Calculated properties

amorphous phase of In-Ga-Zn-O with 1:3:2 cation stoichiometry, O atom (of a hydroxyl; neighbours Zn at 1.98 Å (which has 5 O), In at 2.15 Å (6 O); H at 0.982 Å; 0.98 Å from the defect) at interstitial H (charge -1; as a hydroxyl; nearest metals Zn at 2.4 Å, In at 2.7 Å, In at 2.8 Å, Ga at 2.8 Å and Ga at 3.0 Å) | LAK ΔSCF on r2SCAN geometries (remark: a learned potential made the glass; it may ionize in a larger cell; metals trap two of the electrons, and in HSE06 such forms are almost never as stable as charge +1; without the cell's charged background, about 0.2 eV higher per unit of positive charge) | core-level O 1s binding-energy shift (relative to its element's mean in the defect-free film) 0.76 eV
amorphous phase of In-Ga-Zn-O with 4:1:1 cation stoichiometry, O atom (of a hydroxyl; neighbours Ga at 1.96 Å (which has 4 O), In at 2.28 Å (5 O), In at 2.35 Å (5 O); H at 0.972 Å; 0.97 Å from the defect) at interstitial H (charge +1; as a hydroxyl; nearest metals Ga at 2.4 Å, In at 2.7 Å, In at 2.7 Å, Ga at 2.9 Å and Ga at 3.1 Å) | r2SCAN ΔSCF (remark: a learned potential made the glass; without the cell's charged background, about 0.2 eV higher per unit of positive charge) | core-level O 1s binding-energy shift (relative to its element's mean in the defect-free film) 2.37 eV
a-InGaZnO4 at a low density of 5.53 g/cm³, O atom (of a hydroxyl; neighbours In at 2.26 Å (which has 6 O), In at 2.30 Å (6 O), In at 2.46 Å (6 O); H at 0.970 Å; 0.97 Å from the defect) at interstitial H (charge -1; as a hydroxyl; nearest metals In at 2.5 Å, In at 2.7 Å, Zn at 2.7 Å, In at 2.7 Å and In at 2.9 Å) | LAK ΔSCF on r2SCAN geometries (remark: a learned potential made the glass; metals trap two of the electrons, and in HSE06 such forms are almost never as stable as charge +1; includes a lasting rearrangement of the glass; without the cell's charged background, about 0.2 eV higher per unit of positive charge) | core-level O 1s binding-energy shift (relative to its element's mean in the defect-free film) 0.85 eV
amorphous phase of In-Ga-Zn-O with 3:1:2 cation stoichiometry, O atom (of a hydroxyl; neighbours Ga at 1.91 Å (which has 5 O), Zn at 2.02 Å (4 O); H at 0.989 Å; 0.99 Å from the defect) at interstitial H (charge -1; as a hydroxyl; nearest metals Zn at 2.3 Å, Ga at 2.4 Å, Zn at 2.7 Å, In at 2.8 Å and Ga at 2.8 Å) | HSE06 ΔSCF on r2SCAN geometries (remark: a learned potential made the glass; it may ionize in a larger cell; metals trap two of the electrons, and in HSE06 such forms are almost never as stable as charge +1; includes a lasting rearrangement of the glass; without the cell's charged background, about 0.2 eV higher per unit of positive charge) | core-level O 1s binding-energy shift (relative to its element's mean in the defect-free film) 1.20 eV
amorphous In-Ga-Zn oxide (In:Ga:Zn = 1:1:2), O atom (neighbours Ga at 1.89 Å (which has 4 O), Zn at 1.97 Å (5 O), Zn at 2.06 Å (4 O), In at 2.63 Å (6 O); 2.02 Å from the defect) at an O vacancy (charge +2; the missing O was bonded to 2 In and 2 Zn; nearest metals Zn at 2.0 Å, In at 2.4 Å, In at 2.4 Å, Zn at 3.0 Å and Ga at 3.4 Å) | HSE06 ΔSCF on r2SCAN geometries (remark: not checked against measurements; a learned potential made the glass; includes a lasting rearrangement of the glass; without the cell's charged background, about 0.2 eV higher per unit of positive charge) | core-level O 1s binding-energy shift (relative to its element's mean in the defect-free film) 0.19 eV
amorphous HfO2 between TaN(001) electrodes with 4.8 more O per nm², O atom (bonded to 3 Hf at 2.00 to 2.13 Å; 2.4 Å from the defect's centre; 4.1 Å into the amorphous HfO2 from the electrode's outer plane) at interstitial O (2.2 Å into the amorphous HfO2 from the electrode's outer plane) in a stack | r2SCAN ΔSCF (remark: atoms' shifts narrowly missed their lab check; one small model of the interface; the stack has a lower, rebuilt form; the shift's zero is unsure by a few tenths of an eV) | core-level O 1s binding-energy shift (relative to the mean line 3 to 5.5 Å from the metal in the amorphous HfO2 without the defect) 0.12 eV
nitrided SiO2/Si(001), O atom (bonded to 2 Si at 1.61 to 1.62 Å with an angle of 158°; 3.3 Å from the defect's centre; 0.7 Å into the amorphous SiO2 from the interface) at an N dangling bond (backed by two Si) with O in place of the N (charge 0; 1.9 Å into the amorphous SiO2 from the interface) in a stack | HSE06 ΔSCF (remark: atoms' shifts narrowly missed their lab check; one small model of the interface) | core-level O 1s binding-energy shift (relative to the same atom without the defect) -0.15 eV
La2O3(0001) (hexagonal, hydroxylated, 10.0 OH/nm²), O atom (in CH3O3S; bonded to S, and to 2 La of the surface; accepting an H bond from O) of the adsorbed product of the step OH* + MeSO3H → O3SMe* + H2O, coverage 0.83 × 10¹⁴ cm⁻² | HSE06 ΔSCF on r2SCAN+rVV10 geometries (remark: not checked against measurements; one of several forms of this termination; the surface is metastable, as it has a lower form; the product may have lower forms; a little less sure, as it converged slowly) | core-level O 1s binding-energy shift (relative to O bonded to S in gaseous MeSO3H) -2.27 eV
HfO2 on Si(001), O atom (bonded to 3 Hf at 1.99 to 2.32 Å; 3.3 Å from the defect's centre; 3.0 Å into the amorphous HfO2 from the interface) at an O vacancy (charge +2; 4.2 Å into the amorphous HfO2 from the interface) in a stack | HSE06 ΔSCF (remark: atoms' shifts narrowly missed their lab check; one small model of the interface; includes a wider rearrangement of the stack; atoms move off their sites; the defect has rebonded away from its first site; not converged with the cell's size) | core-level O 1s binding-energy shift (relative to the same atom without the defect) 1.19 eV
(111) face of TiN with a full O adlayer, one-third H-capped, occupying the positions of the missing next N layer, O atom (bonded to 2 O, and to Ti of the surface) of intact adsorbed O3, coverage 1.08 × 10¹⁴ cm⁻² | PBEsol ΔSCF on r2SCAN+rVV10 geometries (remark: not checked against measurements; an idealized termination; at best metastable, as a reacted form is lower; a bond of the surface opens) | core-level O 1s binding-energy shift (relative to O bonded to 2 O in gaseous O3, after adding the adsorbate-free surface's work function) -9.59 eV
α-quartz SiO2 [P3221], Sn on Si's site next to interstitial O, charge -2, atom: O with 2 Si at 1.81 to 1.90 Å, 1 Sn at 2.04 Å and 1 O at 2.25 Å, part of the defect | HSE06 ΔSCF on r2SCAN geometries (remark: such values missed their lab check) | core-level O 1s binding-energy shift (relative to the perfect crystal) -3.80 eV
SiO2 on Si0.75Ge0.25(110) strained to Si, O atom (bonded to 2 Si at 1.63 to 1.67 Å with an angle of 127°; 3.2 Å from the defect's centre; 0.9 Å into the amorphous SiO2 from the interface) at a Si dangling bond (backed by two Si and one Ge) (charge 0; spin moment 1 μB; 0.9 Å into the Si0.75Ge0.25 from the interface) in a stack | HSE06 ΔSCF (remark: atoms' shifts narrowly missed their lab check; one small model of the interface; the mean of any spin-split line) | core-level O 1s binding-energy shift (relative to the same atom without the defect) -0.01 eV
amorphous In-Ga-Zn oxide (In:Ga:Zn = 5:1:3), O atom (neighbours Zn at 2.05 Å (which has 4 O), In at 2.15 Å (6 O), In at 2.21 Å (5 O), In at 2.27 Å (6 O); 2.4 Å from the defect) at an O vacancy (charge +2; the missing O was bonded to 4 In; nearest metals In at 2.2 Å, In at 2.4 Å, In at 2.4 Å, In at 2.4 Å and Zn at 3.6 Å) | LAK ΔSCF on r2SCAN geometries (remark: not checked against measurements; a learned potential made the glass; without the cell's charged background, about 0.2 eV higher per unit of positive charge) | core-level O 1s binding-energy shift (relative to its element's mean in the defect-free film) 0.32 eV
bare Ru(0001), O atom (bonded to Ru, and to 3 Ru of the surface) of intact adsorbed RuO4, coverage 0.99 per nm² | RPBE ΔSCF on r2SCAN+rVV10 geometries (remark: not checked against measurements; partly dissociated, with a bond stretched by over 18%; at best metastable, as a reacted form is lower) | core-level O 1s binding-energy shift (relative to O bonded to Ru in gaseous RuO4, after adding the adsorbate-free surface's work function) -3.79 eV
monoclinic ZrO2 [P21/c], Pd on Zr's site, charge -2, atom: O with 1 Pd at 1.97 Å and 2 Zr at 2.00 to 2.15 Å, 2.0 Å from the defect | HSE06 ΔSCF on r2SCAN geometries (remark: such values missed their lab check) | core-level O 1s binding-energy shift (relative to the same site in the perfect crystal) -0.43 eV | core-level O 1s binding-energy shift (relative to the mean over O's sites in the perfect crystal) -0.67 eV
aminated monoclinic HfO2(001), with 3.8 bridging NH2 and 3.8 bridging OH per nm², O atom (in C5H7O2; bonded to C, and to 2 Hf of the surface) of reacted acetylacetone (enol) (split into C5H7O2 (on Hf) and H (on N)), coverage 0.95 per nm² | HSE06 ΔSCF on r2SCAN+rVV10 geometries (remark: not checked against measurements; the surface is metastable, as it has a lower form; other products may be lower) | core-level O 1s binding-energy shift (relative to O bonded to C in gaseous Hacac) -0.58 eV
amorphous indium zinc oxide with an atomic In:Zn ratio of 5:1, O atom (neighbours In at 2.10 Å (which has 5 O), In at 2.13 Å (5 O), In at 2.14 Å (5 O), Zn at 2.41 Å (5 O); 2.88 Å from the defect) at an O vacancy holding one H (charge +1; as H on metal; the missing O was bonded to 4 In; nearest metals In at 2.0 Å, In at 2.2 Å, In at 2.8 Å, In at 3.0 Å and In at 3.6 Å) | HSE06 ΔSCF on r2SCAN geometries (remark: not checked against measurements; a learned potential made the glass; without the cell's charged background, about 0.2 eV higher per unit of positive charge) | core-level O 1s binding-energy shift (relative to its element's mean in the defect-free film) 0.15 eV
amorphous Al2O3 between Ru(0001) electrodes, O atom (bonded to 2 Al at 1.74 to 1.79 Å and 1 Ru at 2.11 Å; 2.1 Å into the amorphous Al2O3 from the electrode's outer plane) in a stack | LAK ΔSCF on r2SCAN geometries (remark: atoms' shifts narrowly missed their lab check; one small model of the interface; the stack has a lower, rebuilt form; the shift's zero is unsure by a few tenths of an eV) | core-level O 1s binding-energy shift (relative to the mean line 3 to 5.5 Å from the metal in the amorphous Al2O3) -0.94 eV
amorphous In-Ga-Zn oxide (In:Ga:Zn = 2:1:2), O atom (neighbours Zn at 1.88 Å (which has 3 O), Zn at 1.94 Å (4 O), In at 2.03 Å (6 O); 3.02 Å from the defect) at an O vacancy (charge 0; the missing O was bonded to 1 In and 3 Zn; nearest metals Zn at 1.5 Å, Zn at 1.6 Å, In at 2.0 Å, Zn at 3.1 Å and Ga at 3.6 Å) | HSE06 ΔSCF on r2SCAN geometries (remark: not checked against measurements; a learned potential made the glass) | core-level O 1s binding-energy shift (relative to its element's mean in the defect-free film) -0.53 eV
zircon (ZrSiO4), missing O atom adjacent to a missing Si atom (VO–VSi), charge -2, atom: O with 2 Zr at 1.97 to 1.98 Å, 1.8 Å from the defect | PBEsol ΔSCF on r2SCAN geometries (remark: such values missed their lab check) | core-level O 1s binding-energy shift (relative to the perfect crystal) -2.25 eV
zinc-blende ZnS(110), with one H2S for each top Zn, a third of them split into SH and H, O atom (in ClMoO2; bonded to Mo; accepting an H bond from S; one of 2 alike) of the adsorbed product of the step S-H* + MoO2Cl2 → S-MoO2Cl* + HCl, coverage 0.82 × 10¹⁴ cm⁻² | PBEsol ΔSCF on r2SCAN+rVV10 geometries (remark: not checked against measurements; the surface is metastable, as it has a lower form; the product may have lower forms; less sure, as electrons probably drifted into a level that the hole pulls down) | core-level O 1s binding-energy shift (relative to O bonded to Mo in gaseous MoO2Cl2) -2.84 eV
amorphous phase of In-Ga-Zn-O with 3:1:1 cation stoichiometry, O atom (neighbours Zn at 1.92 Å (which has 4 O), Zn at 1.94 Å (4 O), Zn at 1.96 Å (4 O), In at 2.17 Å (6 O); 2.98 Å from the defect) at an O vacancy (charge 0; the missing O was bonded to 2 In and 2 Zn; nearest metals In at 1.7 Å, Zn at 2.1 Å, In at 2.2 Å, Zn at 2.6 Å and Ga at 3.2 Å) | r2SCAN ΔSCF (remark: not checked against measurements; a learned potential made the glass) | core-level O 1s binding-energy shift (relative to its element's mean in the defect-free film) 0.17 eV
HfZrO4 [Pc], interstitial N, polar orthorhombic phase, Hf and Zr in alternate (001) planes, charge +1, atom: O with 1 N at 1.41 Å, 2 Zr at 2.13 to 2.26 Å and 1 Hf at 2.62 Å, 1.4 Å from the defect | HSE06 ΔSCF on r2SCAN geometries (remark: such values missed their lab check) | core-level O 1s binding-energy shift (relative to the same site in the perfect crystal) 2.39 eV | core-level O 1s binding-energy shift (relative to the mean over O's sites in the perfect crystal) 2.15 eV
SiO2 layer on the 4H-SiC(1-100) surface, O atom (bonded to 2 Si at 1.69 to 1.70 Å with an angle of 151°; 5.3 Å into the amorphous SiO2 from the interface) in a stack | r2SCAN ΔSCF on HSE06 geometries (remark: atoms' shifts narrowly missed their lab check; one small model of the interface) | core-level O 1s binding-energy shift (relative to the mean line inside the amorphous SiO2) 0.35 eV
amorphous Ga-Zn oxide (Ga:Zn = 1:5), O atom (neighbours Ga at 1.84 Å (which has 4 O), Zn at 1.87 Å (3 O), Zn at 1.94 Å (4 O); 2.41 Å from the defect) at an O vacancy (charge +2; the missing O was bonded to 1 Ga and 3 Zn; nearest metals Zn at 2.1 Å, Zn at 2.2 Å, Zn at 2.3 Å, Ga at 2.4 Å and Zn at 3.5 Å) | r2SCAN ΔSCF (remark: not checked against measurements; a learned potential made the glass; includes a lasting rearrangement of the glass; without the cell's charged background, about 0.2 eV higher per unit of positive charge) | core-level O 1s binding-energy shift (relative to its element's mean in the defect-free film) 0.41 eV
Al2O3 on Ge(001), O atom (bonded to 4 Al at 1.82 to 1.96 Å; 2.7 Å into the amorphous Al2O3 from the interface) in a stack | r2SCAN ΔSCF on HSE06 geometries (remark: atoms' shifts narrowly missed their lab check; one small model of the interface) | core-level O 1s binding-energy shift (relative to the mean line inside the amorphous Al2O3) 0.70 eV
amorphous HfO2/amorphous SiO2 heterostructure, O atom (bonded to 3 Hf at 2.05 to 2.29 Å; 2.8 Å from the defect's centre; 1.7 Å into the amorphous HfO2 from the interface) at Ti on Hf's site (charge -3; spin moment 1 μB; at the interface) in a stack | r2SCAN ΔSCF on HSE06 geometries (remark: atoms' shifts narrowly missed their lab check; one small model of the interface; the mean of any spin-split line; includes a wider rearrangement of the stack; atoms move off their sites) | core-level O 1s binding-energy shift (relative to the mean line inside the amorphous HfO2 without the defect) -1.02 eV
pristine anatase TiO2(101), O atom (bonded to Mo) of intact adsorbed MoO2Cl2, coverage 0.86 × 10¹⁴ cm⁻² | HSE06 ΔSCF on r2SCAN+rVV10 geometries (remark: not checked against measurements; partly dissociated, with a bond stretched by over 18%) | core-level O 1s binding-energy shift (relative to O bonded to Mo in gaseous MoO2Cl2) -1.61 eV
a-In2O3, O atom (neighbours In at 2.07 Å (which has 4 O), In at 2.13 Å (5 O), In at 2.16 Å (5 O); 2.73 Å from the defect) at an O vacancy holding two H (charge 0; as two H on metals; the missing O was bonded to 4 In; nearest metals In at 2.0 Å, In at 2.1 Å, In at 2.9 Å, In at 3.2 Å and In at 3.6 Å) | HSE06 ΔSCF on r2SCAN geometries (remark: not checked against measurements; a learned potential made the glass; the structure isn't a minimum in HSE06) | core-level O 1s binding-energy shift (relative to its element's mean in the defect-free film) -0.35 eV
Si, interstitial H atom adjacent to an interstitial O atom (H_i–O_i), charge -1, atom: O with 2 Si at 1.60 to 1.68 Å, part of the defect | HSE06 ΔSCF on r2SCAN geometries (remark: such values missed their lab check; one k-point can split like atoms by about 0.3 eV) | core-level O 1s binding-energy shift (relative to interstitial O at charge 0) -1.01 eV
β-Si3N4, interstitial H atom adjacent to an interstitial O atom (H_i–O_i), charge +1, atom: O with 1 H at 0.98 Å and 1 N at 1.49 Å, part of the defect | r2SCAN ΔSCF (remark: such values missed their lab check) | core-level O 1s binding-energy shift (relative to O on N's site at charge +1) 0.08 eV | initial-state part of the O 1s shift (relative to O on N's site at charge +1) 0.14 eV | final-state (screening) part of the O 1s shift (relative to O on N's site at charge +1) -0.06 eV
amorphous Al2O3/amorphous InGaZnO4 heterostructure, O atom (bonded to 3 Al at 1.81 to 1.88 Å; 0.6 Å into the amorphous Al2O3 from the interface) in a stack | PBEsol ΔSCF on HSE06 geometries (remark: atoms' shifts narrowly missed their lab check; one small model of the interface; the band offset between the layers probably has the wrong sign) | core-level O 1s binding-energy shift (relative to the mean line inside the amorphous InGaZnO4) 0.23 eV | initial-state part of the O 1s shift (relative to the mean line inside the amorphous InGaZnO4) -0.85 eV | final-state (screening) part of the O 1s shift (relative to the mean line inside the amorphous InGaZnO4) 1.08 eV